| formula | system | theory | mean density of states in a window of roughly ±0.2 eV centred on E_F [states/eV per atom] | energy difference ΔE with respect to the unstrained lattice [meV atom⁻¹] | mean biaxial stress (tension positive) [GPa] |
|---|---|---|---|---|---|
| 2H-NbSe2 | (0001) in-plane biaxial strain of -0.5% | PBE+D3(BJ) | 0.842 | 0.691 | -0.883 |